DFT results

[HSE06 hybrid DFT] InMg2Ru (No. 194), Sn atom occupying an In lattice site, substituted fraction x = 1/8: mean density of states in a window of roughly ±0.4 eV centred on EF = 0.421 states/eV per atom
[revTPSS] Pt2Si3 (P63/mmc): mean density of states in a window of roughly ±0.4 eV centred on EF = 0.277 states/eV per atom
[HSE06 hybrid DFT] HfMoZnZr (No. 216), neutral Mo-site vacancy, 32-atom supercell: mean density of states in a window of roughly ±0.4 eV centred on EF = 0.647 states/eV per atom
[MVS] Mn2Fe3 (P4/mmm), Cr substituting for Mn (site 1 of 2), 12.5% Cr: mean density of states in a window of roughly ±0.4 eV centred on EF = 0.917 states/eV per atom, spin polarization P close to the Fermi level = -41.74 %, total spin moment per cell = 62.77 μB, largest local magnetic moment (spin contribution) = 3.568 μB
[DFT (PBEsol)] Al11Co7Ge (No. 1), closely spaced dopants: mean density of states in a window of roughly ±0.4 eV centred on EF = 0.532 states/eV per atom, pair interaction energy E_int (negative values indicate attraction) = 0.374 eV
[HSE06 hybrid DFT] La3Sb (Pm-3m): mean density of states in a window of roughly ±0.4 eV centred on EF = 0.957 states/eV per atom
[r2SCAN meta-GGA] Cu3Pt5 (No. 1), neutral Pt-site vacancy (site 4 of 5), 24-atom supercell: mean density of states in a window of roughly ±0.4 eV centred on EF = 0.831 states/eV per atom
[r2SCAN+rVV10] Sc3Ru2Al (P4/mmm): mean density of states in a window of roughly ±0.4 eV centred on EF = 0.469 states/eV per atom